Zr2GeAs3 (space group P-4m2) / PET-MAD-S 1.6 (machine-learned potential) / volume per atom 19.2 Å3/atom
trigonal Pt3ZrTeSe7 (space group P3m1), at 0.5 GPa / r2SCAN+D3(BJ) / relative volume variation -1.760 %